1. CoN2O8Sr2 (#12): DFT (r2SCAN) directionally averaged hole effective mass (harmonic mean) 1.473 m_e, max. atomic spin moment m_s 2.633 μB
2. C16H12N8Se2 (P-1), at 3 GPa: r2SCAN+D3(BJ) (remark: doubtful) directionally averaged hole effective mass (harmonic mean) 2.821 m_e
3. CdN2W (#194), using the ZnWN2 cell parameters: r2SCAN+SOC directionally averaged hole effective mass (harmonic mean) 0.784 m_e
4. O2Si (#9), under +3% shear between [010] and [001]: hybrid DFT (HSE06) (remark: doubtful) directionally averaged hole effective mass (harmonic mean) 2.051 m_e